Computed values

| Crystal | Theory | Remark | Electronic reaction energy [eV] | Reaction free energy with each gas at 1 bar (200 °C) [eV] | Reaction free energy with each gas at 1 bar (300 °C) [eV] | Reaction free energy with each gas at 1 bar (400 °C) [eV] |
|---|---|---|---|---|---|---|
| reaction MoHCp(CO)3(g) + 5 H2O2(g) → Mo(s) + 5 CO2(g) + 3 CO(g) + 8 H2(g) | rev-vdW-DF2 | this method missed its lab check, putting depositions too far uphill | -10.41 | -17.85 | -19.08 | -20.31 |